[revTPSS] triclinic Cd2Mg4TeSe5 [P1] (remark: doubtful: it includes the strain energy of another functional's geometry): energy of mixing ΔE_mix (reference states: Mg2CdTe3 and Mg2CdSe3, both in space group Cc) = 9.612 meV per atom